We ran DFT-r2SCAN on AgMg3(CO3)4 (space group C2) and found that its Ag 4d PDOS per atom integrated over occupied states is 9.5, its occupied Ag 4d band centre relative to the VBM is -2.28 eV, its C 2p PDOS per atom integrated over occupied states is 1.4, its occupied C 2p band centre relative to the VBM is -6.27 eV, its O 2p PDOS per atom integrated over occupied states is 4.9 and its occupied O 2p band centre relative to the VBM is -3.44 eV.
We ran r2SCAN+U on Ba2TiVO6 (space group I4/mmm, #139) and found that its slope of Eg versus pressure is -26.0 meV/GPa, its calculated bandgap volume deformation potential αV is 4.27 eV, its calculated V(∂Eg^dir/∂V) is 4.27 eV, its volume dependence of the magnetic moment, ∂ln m/∂ln V is 0.81 and its bulk modulus is 164 GPa.
When Ti2AgC (space group P6_3/mmc, #194) is calculated with DFT-r2SCAN, the K0 is 132 GPa.
When Ni3Al7 (space group Im-3m, #229) is calculated with DFT-r2SCAN, the E_f is -0.5 eV per atom.
We ran r2SCAN+U+rVV10 on MnGa2I2Br6 (space group C2/m, #12) and found that its volume is 34 Å^3/atom.
We ran DFT-r2SCAN on La5RhGa2 (space group Pbam, #55) and found that its unscreened Drude plasma frequency ħω_p is 1.95 eV, its smallest principal value of unscreened ħω_p is 1.86 eV, its lowest plasmon energy is 11.79 eV, its negative of the ratio of the real to the imaginary part of the permittivity at 633 nm is 0.15, its solar energy absorption of an opaque layer is 41 % and its visible light transmittance of a 10 nm film is 25 %.
We ran DFT-r2SCAN on Ag2PtF6 (space group P4_2/mnm, #136) and found that its average partial charge on silver by Bader partitioning is 0.87 e, its average partial charge on platinum by Bader partitioning is 1.98 e and its average partial charge on fluorine by Bader partitioning is -0.62 e.
When Ga8Ge (space group Fmmm, #69) is calculated with DFT-r2SCAN (remark: elastically unstable), the stiffness matrix element C44 is -6.9 GPa, the stiffness matrix element C55 is 23.1 GPa and the stiffness matrix element C66 is 5.5 GPa.
We ran DFT-r2SCAN on NaLi2CoH6 (space group P-3m1, #164) and found that its mean atoms-in-molecules (AIM) basin volume for Na is 11.1 Å^3, its mean atoms-in-molecules (AIM) basin volume for Li is 3.8 Å^3, its mean atoms-in-molecules (AIM) basin volume for Co is 12.1 Å^3 and its mean atoms-in-molecules (AIM) basin volume for H is 10.8 Å^3.
We ran r2SCAN+rVV10 shifted to the HSE06 gap on NaAu3ZrSe4 (space group P-43m) and found that its static index of refraction (electronic only) is 2.82, its ion-clamped dielectric constant is 7.97, its refractive index at 589 nm is 2.98, its photon energy at which the direct absorption coefficient reaches 1 μm⁻¹ is 1.18 eV, its calculated optical absorption onset relative to Eg is 0.23 eV and its photon energy at which the direct absorption coefficient reaches 10 μm⁻¹ is 2.62 eV.
We ran DFT-HSE06 on BiCrGeO5 (space group P-1) and found that its calculated band gap is 3.3 eV.
We ran DFT-r2SCAN on Mg5ZnGa4 (space group P4/mmm, #123) and found that its stiffness matrix element C11 is 62.2 GPa, its stiffness matrix element C12 is 42.3 GPa, its stiffness matrix element C13 is 56.4 GPa, its stiffness matrix element C33 is 49.8 GPa, its stiffness matrix element C44 is 29.2 GPa and its stiffness matrix element C66 is 32.7 GPa.
We ran DFT-r2SCAN on ErPdTl (space group P-62m, #189) and found that its ratio of absorption cross-section to particle volume for a small sphere suspended in water at wavelengths of 400 to 700 nm is 15 μm²/μm³ and its ratio of absorption cross-section to particle volume for a small sphere suspended in water at wavelengths of 700 to 1350 nm is 5.6 μm²/μm³.
We ran DFT-HSE06 on CoMnAlO4 (space group P4_122, #91) and found that its calculated min. direct gap is 3.28 eV.
When PrNdH2I4 (space group P-6m2, #187) is calculated with DFT-HSE06 (remark: 4f levels left out), the calculated band gap is 3.6 eV.
We ran DFT-r2SCAN on PdAu2Zn4 (space group Cmmm) and found that its resistivity–mean free path product along the worst axis is 12.2 ×10⁻¹⁶ Ω m².
We ran DFT-r2SCAN on Mg3MnPd4 (space group P4/mmm, #123) and found that its size of the Pd NMR quadrupolar coupling CQ is 57.0 MHz and its Pd NQR frequency ν_NQR (highest line) is 16.1 MHz.
We ran DFT-r2SCAN on Sc3TaAl8 (space group R3m, #160) and found that its resistivity–mean free path product along the worst axis is 41.7 ×10⁻¹⁶ Ω m².
We ran DFT-r2SCAN on YHfPt (space group P4/nmm, #129) and found that its bandwidth of hyperbolic dispersion is 0.00 eV and its average interband ε₂ between 800 and 2500 nm is 18.
We ran r2SCAN+rVV10 on Y6SiTe3S2 (space group C2/m, #12) and found that its bandgap calculated with spin–orbit coupling (SOC) is 0.00 eV.
We ran DFT-r2SCAN on LaPdCuAl (space group R3m, #160) and found that its La 5d PDOS per atom integrated over occupied states is 2.1, its La 5d-band center vs. EF (occupied states) is -2.26 eV, its La 4f PDOS per atom integrated over occupied states is 0.2, its La 4f-band center vs. EF (occupied states) is -1.94 eV, its Pd 4d PDOS per atom integrated over occupied states is 9.3 and its Pd 4d-band center vs. EF (occupied states) is -3.61 eV.
When La3Cu3Al8 (space group Immm) is calculated with DFT-r2SCAN, the stiffness matrix element C44 is 48.0 GPa, the stiffness matrix element C55 is 62.4 GPa and the stiffness matrix element C66 is 60.0 GPa.
When Ti9O2N4 (space group P-3c1) is calculated with DFT-HSE06, the calculated band gap is 0.0 eV.
We ran DFT-r2SCAN on La8IrAg2 (space group C2/m, #12) and found that its Ag 4d PDOS per atom integrated over occupied states is 9.7 and its Ag 4d-band center vs. EF (occupied states) is -5.11 eV.